tetragonal Hf2Li (I4/mmm, tetragonal); PBEsol; electronic DOS in a window of about ±0.2 eV centered on the Fermi energy: 0.556 states/eV per atom; mean Fermi speed: 4.179 10⁵ m/s; G_Hill: 30.90 GPa; polycrystalline Young's modulus (Hill): 76.30 GPa; elastic stiffness coefficient c11: 149.9 GPa; elastic stiffness coefficient c12: 19.59 GPa
tetragonal CoNiSi4 (P4/mmm, tetragonal); r²SCAN; electronic DOS in a window of about ±0.2 eV centered on the Fermi energy: 0.173 states/eV per atom; orientationally averaged unscreened plasma frequency: 5.811 eV; intraband plasma frequency ωp (E ∥ ab): 5.958 eV; unscreened plasma frequency along c: 5.503 eV; mean ρ0 × λ over crystal directions: 14.56 10⁻¹⁶ Ω m²; in-plane ρλ product: 13.99 10⁻¹⁶ Ω m²